First-principles data

We ran DFT (PBEsol) on YScInN3 (space group P3m1, No. 156) (-2.4% (11-20) biaxial strain) and found that its E_strained − E_unstrained is 19.10 meV per atom and its average in-plane stress (σ_xx + σ_yy)/2 (tensile > 0) is -10.05 GPa.